DFT results

GGA-PBEsol gives ScTi$_3$ in #63 an average volume per atom of 18 A^3/atom.
MACE-MPA-0 (machine-learned potential) gives Ta2Nb5Co6 in R-3m an average volume per atom of 14 A^3/atom.